First-principles data

SOGGA run on Y3PdZn2 [P-3m1, trigonal] finished: computed bandgap = 0.00 eV